{"compound": "zinc-blende MgTe", "system": "Sn_Mg, 1 out of 27", "experiment": "undoped MgTe (zincblende, F-43m): band gap 3.4 eV (direct, low temperature)", "method": "GW (G0W0@r2SCAN)", "computed widest gap near the Fermi level [eV]": 2.257, "computed gap between filled and empty levels [eV]": 2.257}
{"compound": "chalcopyrite CuGaS2", "experiment": "a = 5.36, c = 10.49 Å (chalcopyrite, 298 K)", "method": "r²SCAN", "lattice constant a [Å]": 5.319, "lattice constant c [Å]": 10.51}
{"compound": "Ag4Al3", "space_group": "Fmmm", "method": "PBEsol", "density of states within about 0.4 eV of the Fermi level [states/eV per atom]": 0.263}
{"compound": "PtNi2", "space_group": "Cmcm", "system": "(010) surface plane, film thickness 11.0 Å", "method": "LDA", "remark": "doubtful", "spin polarisation near the Fermi level [%]": -58.12}
{"compound": "CsNaSe", "space_group": "P4/nmm", "system": "Hg_Na, 1 out of 8", "method": "r2SCAN+D3(BJ)-ATM", "substitution energy [eV]": 2.22}
{"compound": "NbW4", "space_group": "C2/m", "system": "(100) surface plane, film thickness 6.5 Å", "method": "PBEsol", "computed band gap [eV]": 0.00}
{"compound": "Y2Se3", "space_group": "C2/c", "method": "GW (G0W0@PBE)", "computed smallest direct gap [eV]": 2.319}
{"compound": "HfTa2Cr8Al", "space_group": "P3m1", "system": "Nb_Ta (next to 12 Cr, 3 Hf and 1 Ta), 1 out of 6", "method": "r2SCAN+SOC", "substitution energy [eV]": 0.25}
{"compound": "NbS2", "space_group": "P-6m2", "system": "two-dimensional crystal, N = 4 layers", "method": "vdW-DF-C09", "remark": "doubtful", "cleavage energy [J/m²]": 0.59}
{"compound": "geikielite (MgTiO3)", "space_group": "R-3", "system": "(10-11) surface plane, film thickness 16.7 Å", "method": "r²SCAN", "electron affinity [eV]": 2.68}
{"compound": "Mg2CuAs2O8", "space_group": "P-1", "system": "neutral Mg vacancy, 26-atom cell, from the pure elements", "method": "PBEsol", "formation energy [eV]": 7.80}
{"compound": "ordered Ga0.875Al0.125As0.875Sb0.125", "space_group": "R3m", "system": "neutral Vac_Ga (site 4 of 7), supercell of 48 atoms", "method": "HSE06", "computed gap between filled and empty levels [eV]": 0.000}
{"compound": "CaMg5Y4", "space_group": "P4/mmm", "method": "PBEsol", "elastic constant C33 [GPa]": 50.62, "elastic constant C44 [GPa]": 35.95, "Poisson's ratio (Hill average)": 0.272, "longitudinal speed of sound in a polycrystal [km/s]": 4.635, "transverse speed of sound in a polycrystal [km/s]": 2.596, "elastic Debye temperature [K]": 285.8}
{"compound": "Hf8C3N4", "space_group": "C2/m", "system": "Ge_C (site 1 of 2), 1 out of 6", "method": "PET-MAD-S 1.6 (machine-learned potential)", "substitution energy [eV]": 4.09}
{"compound": "Rb2CdZn2S4", "space_group": "C2/m", "system": "(010) surface, 7.7 Å film", "method": "HSE06", "computed band gap [eV]": 2.61}
{"compound": "Zr4GaC2P", "space_group": "P-6m2", "system": "Hf_Zr (site 2 of 2), doped with 6.25% hafnium", "method": "SCAN", "density of states within about 0.4 eV of the Fermi level [states/eV per atom]": 0.360}